α-cristobalite SiO<sub>2</sub>(101) with a single-silanol density of 4.9 nm⁻², reaction O-Zr(MeCp)2(OMe)* + NH3 → O-Zr(MeCp)2(NH2)* + MeOH (co-reactant's ligand exchange; following O-H* + Zr(MeCp)2Me(OMe) → O-Zr(MeCp)2(OMe)* + CH4; the grafted Zr is bonded to one O of the surface), 1.63 nm² surface cell
functional: rev-vdW-DF2//r2SCAN+rVV10
remark: r2SCAN+rVV10 missed its lab check on barriers
reaction barrier with respect to the adsorbed initial state: 0.64 eV
E<sub>TS</sub> relative to the separated reactants: 0.11 eV
E<sub>a</sub>,rev from an intermediate: 0.47 eV
overall energy barrier including desorption (largest rise from any state to a subsequent one): 1.28 eV

Si(111) with a full layer of Cl, one on each top Si atom, etch step (*Si)3SiCl + Br(g) → (*Si)2SiBrCl + *Si• (Br• breaking the Si-Si back bond), surface unit cell of 1.15 nm²
functional: HSE06-D3(BJ)//r2SCAN+rVV10 with a CCSD(T) cluster correction
remark: this method missed its lab check on barriers; semilocal DFT tends to lower or remove radicals' barriers
energy barrier from the adsorbed state: 1.44 eV
reverse activation barrier, E<sub>a</sub>,rev: 0.71 eV